DFT-r2SCAN predicts that substitutional Sb on the Sn site (Sb<sub>Sn</sub>) (site 2 of 3) in Cu3 La2 Pd1 Sn4 (space group C222) (substituted fraction x = 1/12) has a mean density of states in a window of roughly ±0.4 eV centred on E<sub>F</sub> of 0.410 states/eV per atom. rev-vdW-DF2 predicts that a neutral Sc antisite on the Ga site (Sc<sub>Ga</sub>) in Co2 Ga1 Sc3 (space group P4/mmm) (supercell size: 24 atoms) (remark: doubtful: the run may have ended in a false, metastable or unconverged electronic or spin state) has a mean density of states in a window of roughly ±0.4 eV centred on E<sub>F</sub> of 0.826 states/eV per atom, a total spin moment m<sub>s</sub> of the cell of 0.002 μ_B and a highest spin moment of any atom of 0.008 μ_B.